Simulation summary

| compound | system | theory | remark | result |
|---|---|---|---|---|
| amorphous InGaZnO4 | Zn atom (bonded to 4 O; 3.01 Å from the defect) at interstitial H (charge -1; as H on metal; nearest metals Zn at 1.6 Å, Ga at 1.9 Å, Zn at 2.7 Å, Zn at 3.0 Å and Zn at 3.6 Å) | LAK on r2SCAN geometries | such values missed their lab check; a learned potential made the glass; usually not the lowest form at this charge | quadrupole coupling C_Q of ⁶⁷Zn 19.5 MHz |
| non-crystalline In–Ga–Zn oxide with [In]:[Ga]:[Zn] = 1:1:2 | Zn atom (bonded to 4 O at 1.93 to 2.05 Å) (the higher in coupling of 2 such), pristine, quenched model 5 | DFT (r2SCAN) | such values missed their lab check; a learned potential made the glass | quadrupole coupling C_Q of ⁶⁷Zn 26.4 MHz; field-gradient asymmetry η 0.23 |
| non-crystalline In–Ga–Zn oxide with [In]:[Ga]:[Zn] = 1:3:2 | Zn atom (bonded to 4 O at 1.92 to 2.20 Å), pristine, quenched model 1 | HSE06 on r2SCAN geometries | such values missed their lab check; a learned potential made the glass | quadrupole coupling C_Q of ⁶⁷Zn 27.8 MHz |
| amorphous In-Ga-Zn oxide (In:Ga:Zn = 1:3:6) | Zn atom (bonded to 3 O; to 4 O without the defect; 1.76 Å from the defect) at an O vacancy (charge 0; the missing O was bonded to 1 In, 2 Ga and 1 Zn; nearest metals Ga at 1.7 Å, Ga at 1.7 Å, Zn at 1.8 Å, In at 2.7 Å and Ga at 3.2 Å) | DFT (r2SCAN) | such values missed their lab check; a learned potential made the glass | quadrupole coupling C_Q of ⁶⁷Zn 23.0 MHz; field-gradient asymmetry η 0.49 |
| non-crystalline In–Ga–Zn oxide with [In]:[Ga]:[Zn] = 5:1:6 | Zn atom (bonded to 4 O; 3.97 Å from the defect) at interstitial H (charge +1; as a hydroxyl; nearest metals Zn at 2.3 Å, In at 2.4 Å, In at 2.5 Å, Zn at 2.6 Å and In at 3.0 Å) | DFT (r2SCAN) | such values missed their lab check; a learned potential made the glass | quadrupole coupling C_Q of ⁶⁷Zn 29.4 MHz; field-gradient asymmetry η 0.27 |
| amorphous In-Ga-Zn oxide (In:Ga:Zn = 2:2:1) | Zn atom (bonded to 4 O at 1.91 to 2.08 Å) (the 3rd highest in coupling of 3 such), defect-free, quenched sample 1 | LAK on r2SCAN geometries | such values missed their lab check; a learned potential made the glass | quadrupole coupling C_Q of ⁶⁷Zn -23.1 MHz |
| amorphous indium-zinc oxide (1:3 In:Zn) | Zn atom (bonded to 4 O; 3.94 Å from the defect) at an O vacancy holding one H (charge -1; as H on metal; the missing O was bonded to 1 In and 3 Zn; nearest metals In at 1.4 Å, Zn at 1.8 Å, Zn at 2.1 Å, Zn at 2.7 Å and Zn at 3.3 Å) | HSE06 on r2SCAN geometries | such values missed their lab check; a learned potential made the glass; it may ionize in a larger cell; metals trap two of the electrons, and in HSE06 such forms are almost never as stable as charge +1 | quadrupole coupling C_Q of ⁶⁷Zn 16.6 MHz |
| non-crystalline In–Ga–Zn oxide with [In]:[Ga]:[Zn] = 2:1:3 | Zn atom (bonded to 4 O at 1.92 to 2.07 Å) (the 2nd highest in coupling of 3 such), pristine, quenched model 2 | r2SCAN with semicore states | such values missed their lab check; a learned potential made the glass | quadrupole coupling C_Q of ⁶⁷Zn 20.2 MHz |
| non-crystalline In–Ga–Zn oxide with [In]:[Ga]:[Zn] = 1:1:4 | Zn atom (bonded to 4 O at 1.90 to 2.04 Å) (the lower in coupling of 2 such), pristine, quenched model 1 | HSE06 on r2SCAN geometries | such values missed their lab check; a learned potential made the glass | quadrupole coupling C_Q of ⁶⁷Zn -19.0 MHz |
| amorphous gallium-zinc oxide (1:1 Ga:Zn) | Zn atom (bonded to 4 O at 1.93 to 1.98 Å), pristine, quenched model 2 | DFT (r2SCAN) | such values missed their lab check; a learned potential made the glass | quadrupole coupling C_Q of ⁶⁷Zn -6.9 MHz; field-gradient asymmetry η 0.79 |
| amorphous indium-zinc oxide (1:5 In:Zn) | Zn atom (bonded to 4 O; 3.02 Å from the defect) at an O vacancy (charge 0; the missing O was bonded to 4 Zn; nearest metals Zn at 1.7 Å, Zn at 1.9 Å, Zn at 2.1 Å, Zn at 2.8 Å and Zn at 2.9 Å) | LAK on r2SCAN geometries | such values missed their lab check; a learned potential made the glass; it may ionize in a larger cell | quadrupole coupling C_Q of ⁶⁷Zn 12.5 MHz |